[hybrid DFT (HSE06)] TbTa3O9 (space group C2/m): volume = 13.8 Å3/atom
[r²SCAN+U] Sr6LaCuNi4Te4O24 (space group P-1): volume = 12.6 Å3/atom
[r²SCAN+rVV10] (NH4)3Ti4O6F7 (space group C2): volume = 7.9 Å3/atom
[r²SCAN+U] NaCaScWO6 (space group P21): volume = 11.8 Å3/atom
[DFT (r2SCAN)] Ti7V2Sn2C8 (space group R-3m): volume = 11.7 Å3/atom
[DFT (r2SCAN)] Ni20Ga3B6 (space group Fm-3m): volume = 9.7 Å3/atom
[DFT (r2SCAN)] Ni2CuZn4 (space group I4/mmm): volume = 12.2 Å3/atom
[hybrid DFT (HSE06)] Ga2SnO4 (space group Ama2): volume = 15.1 Å3/atom
[rev-vdW-DF2] AuC12F23 (space group P1), no spin: volume = 13.7 Å3/atom
[DFT (r2SCAN)] Cu3Zn2Al3 (space group R-3m): volume = 14.9 Å3/atom
[r²SCAN+rVV10] SrMg2N2 (space group P-3m1): volume = 14.2 Å3/atom
[DFT (r2SCAN)] W17InAs2 (space group P4/nmm): volume = 17.0 Å3/atom